First-principles data

Within DFT-PBEsol, Al<sub>4</sub>NP<sub>3</sub> [Cm] is found to have an E<sub>form</sub> of -0.63 eV per atom.